Calculated properties

* L12 Al3Sc(111) / about 10 Å of melt-quenched TiN / L12 Al3Sc(111) junction, lowest-energy one of 3 small samples, layers from the bottom up, close-packed rows in parallel, electrodes twinned: r2SCAN + Landauer transport (remark: this method missed its lab check on sharp joins of pure metals; a learned potential made the glass; the film has reacted with the leads; it has moments that may be an artifact) specific resistance (resistance × area) 5.45 fΩ m², average probability of electron reflection 74.6 %, specific Landauer conductance (per unit area) 0.1369 ×10¹⁵ S/m²